When one Xe atom in FSG dielectric (SiOF) with [F] = 7 at.% (Si36F8O68) (at one cell's bottleneck, in a ring of 10 Si and 10 O atoms, centred 1.55 Å from the nearest atom of the undisturbed glass, closest contact Xe to F 2.80 Å, at the transition state) is calculated with r2SCAN+rVV10 (remark: the glass is a bond-switching model), the maximum guest harmonic frequency in the frozen-host approximation is 150 cm-1 and the ω_harm of the guest (2nd highest mode, fixed host) is 90 cm-1.
When substitutional Mo on the Ta site in Ta4N3 (No. 139) (rocksalt superstructure with ordered vacancies, minimum over the inequivalent sites) is calculated with RPBE on r2SCAN geometries (remark: not checked against measurements), the solution energy of Mo relative to bulk Mo and bulk Ta is 0.98 eV.
When the reaction MoO2(acac)2* → MoO(acac)2* + O* on Mo(321) precovered with 5.4 CH3 per nm² (1.67 nm² cell, acac: acetylacetonate) is calculated with harmonic transition-state theory on rev-vdW-DF2 (remark: this method missed its lab check on clean surfaces' barriers; the barrier may be far too high, as the path may not begin at the reactant's lowest pose; the layer rearranges into a higher form than its reference, and a lower one may exist; the search may have missed a lower arrangement of the layer; may be too fast, as any rise to the separated fragments isn't counted), the log10 of the reactive sticking probability at 300 °C, assuming no blocking by the layer is 0.0.
When near-interfacial V_O in an amorphous La2O3/SiO2 bilayer, both layers amorphous (4-coordinated site (all La) in amorphous La2O3, 2.9 Å away from interface 2) is calculated with r2SCAN (remark: one site in one model; includes a wider rearrangement of the stack; the carrier is trapped on other atoms nearby; not converged with the cell's size; a lower structure may be missing; the same calculation in HSE06 missed its lab check), the U_eff (q = +1) is 0.54 eV.